Within DFT (PBEsol), Pb substituting for Zr (14-fold site) in Zr3AlN (Cmcm) (8.33% Pb) is found to have an electronic DOS in a window of about ±0.4 eV centered on the Fermi energy of 0.575 states/eV per atom.